Formula	System	Theory	Remark	Quadrupole coupling C_Q of ⁷¹Ga [MHz]	Field-gradient asymmetry η
amorphous-phase InGaZnO4	Ga atom (bonded to 4 O; to 5 O without the defect; 2.84 Å from the defect) at interstitial H (charge +1; as a hydroxyl; nearest metals Zn at 2.2 Å, Zn at 2.4 Å, In at 2.5 Å, Ga at 2.7 Å and Ga at 2.8 Å)	DFT-r2SCAN	such values missed their lab check; a learned potential made the glass	22.9	0.77